Computed values

* Ir3YB4 (space group P63/m): r²SCAN mean Bader basin volume V_Bader of Y 11.7 Å3, mean Bader basin volume V_Bader of Ir 16.6 Å3, mean Bader basin volume V_Bader of B 7.3 Å3
* AgNaPo (space group P4/nmm): r2SCAN+rVV10 mean Bader basin volume V_Bader of Na 10.2 Å3, mean Bader basin volume V_Bader of Ag 22.6 Å3, mean Bader basin volume V_Bader of Po 47.3 Å3